Calculated properties

formula, space group, method, E_f [eV/atom]
NiPTe, P3m1, r2SCAN+rVV10, -0.1
Ga2Al2TeSe2S, "Pm, monoclinic", DFT-LDA, -0.6